First-principles data

compound & space group & functional & result \\
\hline
GaPt3 & I4/mcm & r²SCAN & mean Bader basin volume (Pt) 16.6 Å³; mean Bader basin volume (Ga) 9.9 Å³ \\
LiAsSe2 & P1 & r²SCAN & mean Bader basin volume (Li) 4.1 Å³; mean Bader basin volume (As) 19.5 Å³; mean Bader basin volume (Se) 33.1 Å³ \\
Rb2NaLi2ReO6 & C2/m & r²SCAN & mean Bader basin volume (Rb) 25.4 Å³; mean Bader basin volume (Na) 8.6 Å³; mean Bader basin volume (Li) 3.4 Å³; mean Bader basin volume (Re) 8.7 Å³; mean Bader basin volume (O) 16.8 Å³ \\
Ga4RhRu2Y & R-3m & r²SCAN & mean Bader basin volume (Y) 15.8 Å³; mean Bader basin volume (Ru) 20.1 Å³; mean Bader basin volume (Rh) 16.1 Å³; mean Bader basin volume (Ga) 14.3 Å³ \\
MnH2Cl6 & C2/c & r2SCAN+U+rVV10 & mean Bader basin volume (Mn) 8.4 Å³; mean Bader basin volume (H) 3.9 Å³; mean Bader basin volume (Cl) 29.2 Å³ \\
CrPdPt6 & P4/mmm & r²SCAN & mean Bader basin volume (Cr) 9.2 Å³; mean Bader basin volume (Pd) 13.7 Å³; mean Bader basin volume (Pt) 16.1 Å³ \\
HgLiI & Cmcm & r2SCAN+rVV10 & mean Bader basin volume (Li) 4.2 Å³; mean Bader basin volume (Hg) 43.9 Å³; mean Bader basin volume (I) 54.1 Å³ \\
Be2Na4Rb2O5 & P4_2/mnm & r²SCAN & mean Bader basin volume (Rb) 24.1 Å³; mean Bader basin volume (Na) 8.6 Å³; mean Bader basin volume (Be) 1.7 Å³; mean Bader basin volume (O) 19.2 Å³ \\
InScTl2O6 & R3 & r²SCAN & mean Bader basin volume (Tl) 16.3 Å³; mean Bader basin volume (Sc) 8.5 Å³; mean Bader basin volume (In) 11.6 Å³; mean Bader basin volume (O) 13.2 Å³ \\
Zn6IrNi2 & P-3m1 & r²SCAN & mean Bader basin volume (Ni) 12.5 Å³; mean Bader basin volume (Ir) 18.7 Å³; mean Bader basin volume (Zn) 12.0 Å³ \\
Mo2KSbO8 & P-1 & r²SCAN & mean Bader basin volume (K) 20.2 Å³; mean Bader basin volume (Mo) 9.8 Å³; mean Bader basin volume (Sb) 19.5 Å³; mean Bader basin volume (O) 15.8 Å³ \\
Al2CrTa3C & Fd-3m & r²SCAN & mean Bader basin volume (Ta) 15.7 Å³; mean Bader basin volume (Cr) 17.5 Å³; mean Bader basin volume (Al) 11.7 Å³; mean Bader basin volume (C) 11.6 Å³ \\